DFT results

[rev-vdW-DF2] monoclinic HfO2(001) after amination, bearing bridging NH2 at 3.8 nm⁻² and bridging OH at 3.8 nm⁻², band of the rock of NH2 bonded to two Hf (2 modes per cell) at the reacting site after the step N-H* + HfCl4 → N-HfCl3* + HCl, computational cell 1.1 nm² in area (remark: not checked against measurements; the product may have lower forms; less sure, as it couples to atoms that were held): surface-normal component of the infrared intensity per cell = 0.4 km/mol
[optB88-vdW//rev-vdW-DF2] reaction Ir(EtCp)(cod)* → Ir(cyclo[C(CHCH3)CHCHCHCH])(cod)* + H* on Ir(211) precovered with 1.1 (EtCp) per nm², 1.82 nm² cell, cod: 1,5-cyclooctadiene (remark: the same calculation in rev-vdW-DF2 missed its lab check on clean surfaces' barriers; the layer rearranges into a higher form than its reference, and a lower one may exist; the search may have missed a lower arrangement of the layer; any barrier to entering the layer is left out): E_a,app (from the gas-phase reactant) = -2.73 eV